Calculated properties

| compound | symmetry | theory | magnetization M [μB/atom] |
|---|---|---|---|
| Cu3RuO6 | R-3 | r2SCAN+U | 0.10 |